According to r2SCAN meta-GGA, AgF3 (silver trifluoride) in C2/c, #15 has a shear modulus of 13 GPa and a Young's modulus of 35 GPa. At the r2SCAN meta-GGA level, YZrN2 in R-3m shows a shear modulus of 156 GPa and a Young's modulus of 378 GPa.